Simulation summary

Calculations on BaSrBiSbO6 (R3) with DFT-LDA yield a formation energy per atom of -2.43 eV atom⁻¹.
With GGA-PBEsol, we obtain for MgCd2S3 (P3m1) a formation energy per atom of -0.90 eV atom⁻¹.
With r²SCAN+D3(BJ)-ATM, we obtain for the strontium gallium oxide SrGa2O4 (Pnma) a formation energy per atom of -2.41 eV atom⁻¹.
With HSE, we obtain for TlInPbBr2I2 (Cm) a formation energy per atom of -0.83 eV atom⁻¹.
With SevenNet-0 (machine-learned potential), we obtain for Hf3VN (Pm-3m) a formation energy per atom of -0.74 eV atom⁻¹.
Calculations on CuC4N3 (Ima2) with r²SCAN+rVV10 (remark: doubtful: it includes the strain energy of another functional's geometry) yield a formation energy per atom of 0.38 eV atom⁻¹.
Calculations on the Ta-Nb-Co-Mo compound TaNb2Co2Mo (Cmmm) with RPA@r²SCAN yield a formation energy per atom of 0.01 eV atom⁻¹.
Calculations on the Ta-W-Mo compound Ta3WMo2 (P4/mmm) with HSE yield a formation energy per atom of -0.17 eV atom⁻¹.